[r²SCAN] Ag2CaGeSe4 (I-42m): density = 4.87 g/cm³, energy above competing phases = 64 meV/atom, cohesive energy = 3.43 eV/atom